First-principles data

According to HSE06 on r2SCAN geometries, an O atom (bonded to 3 Ga; 2.92 Å from the defect) at an O vacancy (charge 0; the missing O was bonded to 2 In, 1 Ga and 1 Zn; nearest metals Ga at 1.5 Å, In at 1.9 Å, Zn at 2.0 Å, In at 2.6 Å and Ga at 3.0 Å) in amorphous 3:1:2 indium-gallium-zinc oxide (remark: such values missed their lab check; a learned potential made the glass) has a quadrupole coupling C_Q of ¹⁷O of 5.97 MHz.
According to DFT (r2SCAN), an H atom (of a hydroxyl; nearest O at 0.984 and 1.88 Å; its O has In at 2.24 Å (which has 6 O), In at 2.32 Å (3 O), In at 2.38 Å (6 O)) at interstitial H (charge -1; as a hydroxyl; nearest metals In at 2.4 Å, In at 2.5 Å, In at 2.6 Å, In at 2.9 Å and In at 3.1 Å) in amorphous 10:1:1 indium-gallium-zinc oxide (remark: such values missed their lab check, which had only other elements; a learned potential made the glass; it may ionize in a larger cell; metals trap two of the electrons, and in HSE06 such forms are almost never as stable as charge +1) has a quadrupole coupling C_Q of ²H of 0.244 MHz and a field-gradient asymmetry η of 0.04.
At the PBEsol + Boltzmann transport with a constant mean free path level, CsCl-type RhAl (r2SCAN lattice parameters and atomic positions) (remark: the same calculation in r2SCAN missed its lab check; the mean Hall coefficient's sign depends on the scattering that is assumed) shows an ordinary weak-field Hall coefficient at 295 K (negative if electron-like) of -1.99 ×10⁻¹⁰ m³/C.
At the DFT (PBEsol) level, cubic zinc-blende AlN with 12.5% of the cations substituted by Zn and 12.5% by Si (zero pressure, one Al36Zn6Si6N48 SQS) (remark: not checked against measurements) shows a lattice constant a of 4.372 Å.
According to DFT (PBEsol), an O vacancy adjacent to N substituting for O in m-ZrO2 (at the global minimum of its migration energy profile) (remark: a rival form or path lies close; not checked against measurements) has a lowest principal value of the elastic dipole (positive if it expands the crystal) (charge +1, Fermi level at the valence band top) of -2.9 eV, a middle principal value of the elastic dipole (positive if it expands the crystal) (charge +1, Fermi level at the valence band top) of 2.0 eV and a highest principal value of the elastic dipole (positive if it expands the crystal) (charge +1, Fermi level at the valence band top) of 3.1 eV.
According to ωB97M-V//ωB97X-D3(BJ), gaseous In(SiMe3)Cl2 (name: dichloro(trimethylsilyl)indium) has a change in the cation's energy on relaxing from the neutral's geometry of -0.78 eV and a change in the anion's energy on relaxing from the neutral's geometry of -1.06 eV.
At the RPBE//rev-vdW-DF2 level, the reaction CH2C(O)CHC(CH)O* + O* → CH2C(O)CHC(C)O* + OH* on Ru(10-11) (remark: not checked against measurements) shows a reaction energy (each species adsorbed separately) of 0.23 eV.
At the hybrid DFT (HSE06) level, H at an interstitial site in amorphous In-Ga-Zn oxide (In:Ga:Zn = 5:1:3 at. ratio) (mean value over samples) (remark: a learned potential made the glass; the activation energy is too high, to judge by measurements) shows a long-range migration barrier from the deepest site (charge +1) of 1.52 eV.